At the PET-OMat-S (machine-learned potential) level, body-centered cubic Ag shows an energy relative to the R-3m phase of 21.70 meV atom⁻¹.

According to r2SCAN, Mg3ZnO4 (Pm-3m) has an energy relative to the R-3m phase of -3.09 meV atom⁻¹.

At the PBE level, Sb (No. 166) (started as P21/m) (remark: doubtful: it includes the strain energy of another functional's geometry) shows an energy relative to the R-3m phase of 51.37 meV atom⁻¹.